Simulation summary

(10$\bar{1}$0)-oriented intermetallic Sr$_2$Mg$_6$Sn$_3$ surface (space group P$\bar{6}$2m), film thickness 14.9 Å
functional: DFT (PBEsol)
mean density of states in a window of roughly ±0.2 eV centred on E$_F$: 0.334 states/eV per atom

La$_2$RhPtP$_2$ (lanthanum rhodium platinum phosphide) (space group P$\bar{6}$m2), (11$\bar{2}$0)-oriented surface, film thickness 8.3 Å
functional: hybrid DFT (HSE06)
mean density of states in a window of roughly ±0.2 eV centred on E$_F$: 0.305 states/eV per atom

MoCo2Al (space group Fm-3m), (110) surface, 8.2 Å film
functional: DFT (r2SCAN)
mean density of states in a window of roughly ±0.2 eV centred on E$_F$: 0.697 states/eV per atom
electron spin polarization in an energy window around E$_F$: 24.01 %
largest on-site spin moment: 1.302 μ_B

intermetallic Y$_2$HfRh$_2$ (space group P4/mbm)
functional: DFT (PBEsol)
mean density of states in a window of roughly ±0.2 eV centred on E$_F$: 0.727 states/eV per atom

TaNi3 (space group R-3m), (0001) surface, 12.8 Å film
functional: hybrid DFT (HSE06)
mean density of states in a window of roughly ±0.2 eV centred on E$_F$: 0.302 states/eV per atom

(11$\bar{2}$0)-oriented intermetallic SrAg$_2$Zn surface (space group R3m), film thickness 9.1 Å
functional: r2SCAN+rVV10
mean density of states in a window of roughly ±0.2 eV centred on E$_F$: 0.405 states/eV per atom

Mg5PdCu4 (space group P4/mmm), (110) surface, 4.4 Å film
functional: r2SCAN+SOC
mean density of states in a window of roughly ±0.2 eV centred on E$_F$: 0.472 states/eV per atom

BaAuAgGe$_2$ (barium gold silver germanide) (space group I$\bar{4}$m2)
functional: DFT (r2SCAN)
mean density of states in a window of roughly ±0.2 eV centred on E$_F$: 0.345 states/eV per atom

YFeIrSi2 (space group I-4m2), (100) surface, 6.0 Å film
functional: hybrid DFT (HSE06)
mean density of states in a window of roughly ±0.2 eV centred on E$_F$: 0.328 states/eV per atom
largest on-site spin moment: 2.957 μ_B

Cu4Al (space group P-3m1), (0001) surface, 20.3 Å film
functional: DFT (PBEsol)
mean density of states in a window of roughly ±0.2 eV centred on E$_F$: 0.374 states/eV per atom

LaZn$_2$As$_2$ (lanthanum zinc arsenide), (10$\bar{1}$1) surface slab, about 10 Å thick, orientation given in the ordered crystal's axes, with lithium in place of the outermost zinc
functional: HSEsol+SOC
mean density of states in a window of roughly ±0.2 eV centred on E$_F$: 0.122 states/eV per atom

(110)-oriented intermetallic Mg$_3$RhCu$_2$ surface (space group P4/mmm), film thickness 6.6 Å
functional: v2-sregTM
remark: doubtful
mean density of states in a window of roughly ±0.2 eV centred on E$_F$: 0.337 states/eV per atom

intermetallic FeCoNi$_3$ (space group I4mm)
functional: hybrid DFT (HSE06)
mean density of states in a window of roughly ±0.2 eV centred on E$_F$: 0.394 states/eV per atom
electron spin polarization in an energy window around E$_F$: -52.29 %
largest on-site spin moment: 3.175 μ_B

intermetallic SrAg$_5$In, (100) surface slab, roughly 7 Å in thickness, outermost Ag sites occupied by Au
functional: DFT (r2SCAN)
mean density of states in a window of roughly ±0.2 eV centred on E$_F$: 0.332 states/eV per atom

Y$_6$In$_2$C (yttrium indium carbide) (space group Fm$\bar{3}$m), (111)-oriented surface, film thickness 5.6 Å
functional: HISS
mean density of states in a window of roughly ±0.2 eV centred on E$_F$: 1.119 states/eV per atom

(311)-oriented Ni surface, film thickness 11.5 Å
functional: DFT (PBEsol)
mean density of states in a window of roughly ±0.2 eV centred on E$_F$: 1.698 states/eV per atom
electron spin polarization in an energy window around E$_F$: -79.64 %
largest on-site spin moment: 0.742 μ_B

Cr2Rh3Zn (space group P4/mmm), (101) surface, 8.5 Å film
functional: DFT (PBEsol)
mean density of states in a window of roughly ±0.2 eV centred on E$_F$: 1.272 states/eV per atom
electron spin polarization in an energy window around E$_F$: 56.59 %
largest on-site spin moment: 3.245 μ_B

(110)-oriented intermetallic CaYPt$_2$ surface (space group P4/mmm), film thickness 4.9 Å
functional: hybrid DFT (HSE06)
mean density of states in a window of roughly ±0.2 eV centred on E$_F$: 0.429 states/eV per atom

In2AsSb (space group C2/m), (100) surface, 13.5 Å film
functional: DFT (PBEsol)
mean density of states in a window of roughly ±0.2 eV centred on E$_F$: 0.533 states/eV per atom

BaCu2Al, (10-10) film, about 7 Å thick (on the ordered crystal's own axes), with Ag for the outermost Cu
functional: hybrid DFT (HSE06)
remark: doubtful
mean density of states in a window of roughly ±0.2 eV centred on E$_F$: 0.424 states/eV per atom

Sc3FeIn3Ge2 (space group P-62m)
functional: DFT (PBEsol)
mean density of states in a window of roughly ±0.2 eV centred on E$_F$: 0.412 states/eV per atom
Voigt–Reuss–Hill shear modulus: 54.37 GPa
E$_{Hill}$: 136.9 GPa
elastic tensor component C$_{11}$: 164.1 GPa
elastic tensor component C$_{12}$: 61.64 GPa
elastic tensor component C$_{13}$: 66.92 GPa

Sr$_3$Bi$_2$O (strontium bismuth oxide) (space group Cmcm), (110)-oriented surface, film thickness 11.3 Å
functional: r2SCAN+D3(BJ)
remark: doubtful
mean density of states in a window of roughly ±0.2 eV centred on E$_F$: 0.146 states/eV per atom

(101)-oriented intermetallic Sc$_5$Pt$_4$Sn surface (space group P4/mmm), film thickness 12.8 Å
functional: DFT (r2SCAN)
remark: doubtful
mean density of states in a window of roughly ±0.2 eV centred on E$_F$: 0.629 states/eV per atom

intermetallic NbMo (space group P4/nmm)
functional: rVV10
mean density of states in a window of roughly ±0.2 eV centred on E$_F$: 0.633 states/eV per atom